Computed values

Compound & Symmetry & Case & Theory & Result \\
\hline
Cd$_4$Hg$_2$Se$_2$TeS$_3$ & C2, no. 5 & P = 6 GPa & optB88-vdW & calculated band gap 0.32 eV \\
Ba4AuGa & P4/mmm & - & MACE-MPA-0 (machine-learned potential) & formation energy -0.38 eV/atom \\